DFT results

[RPBE//r²SCAN+rVV10] Si(110) with a single fluorine atom chemisorbed on each first-layer silicon atom, etch step (*Si)(*SiF)2SiF + NH3(g) → (*Si)(*SiF)2Si(NH2) + HF(g) (NH3 replacing F), 1.25 nm² surface cell (remark: not checked against measurements): adsorption energy before reaction (negative if bound) = -0.19 eV, reaction energy (from the separated reactants to the separated products) = 0.62 eV, reaction energy (from the separated reactants to the adsorbed products, before desorption) = 0.64 eV, desorption energy of the gaseous product = -0.02 eV
[rev-vdW-DF2] one Pd dopant at a first-layer Ti lattice site of the Ti(0001) slab (remark: this method missed its lab check on pure metals; magnetic, but relaxed without spin): substitution energy (Pd taken from solid Pd, Ti returned to solid Ti) = -1.40 eV, segregation energy (from the like site 4.5 Å deep, negative if this site is favored) = -0.40 eV
[optB88-vdW//rev-vdW-DF2] reaction 2 Ni(acac)2(g) + 7 Al(CH3)3(g) + 13/2 H2(g) → Ni2Al3(s) + 4 Al(acac)(CH3)2(g) + 13 CH4(g), acac: acetylacetonate (remark: this method missed its lab check, putting depositions too far uphill): electronic reaction energy = -20.32 eV, reaction free energy with each gas at 1 bar (200 °C) = -18.58 eV, reaction free energy with each gas at 1 bar (300 °C) = -18.45 eV, reaction free energy with each gas at 1 bar (400 °C) = -18.29 eV
[PBEsol on HSE06 geometries] zinc-blende GaAs (F-43m, No. 216), As–Ga defect pair (As_Ga–Ga_As), charge +1, spin 1/2, about Cs symmetry, nucleus: As with 3 As at 2.47 Å and 1 Ga at 2.52 Å, part of the defect, 2.52 Å from the atom with the most spin (remark: probably depends on the cell's size; sensitive to the k-mesh): quadrupole coupling eQVzz/h of ⁷⁵As = -106 MHz, net spin on the atom (in its Voronoi cell) = 0.007 electrons